Calculated properties

Calculations on the MoNbHf₂C₄(112̄0) surface in R3m, rhombohedral (8.0 Å slab) with GGA-PBEsol yield a surface energy of 3.34 J/m2.
With r2SCAN meta-GGA, we obtain for the Pt₂MnSc(100) surface in I4/mmm, tetragonal (6.1 Å slab) a surface energy of 1.64 J/m2.
With rev-vdW-DF2, we obtain for the InAg₂(001) surface in Pnma, orthorhombic (13.2 Å slab) (remark: doubtful: it includes the strain energy of another functional's geometry) a surface energy of 0.91 J/m2.
With r2SCAN+rVV10, we obtain for the Al₂Nb₃ZrC₂(112̄0) surface in P3m1, trigonal (4.7 Å slab) a surface energy of 2.69 J/m2.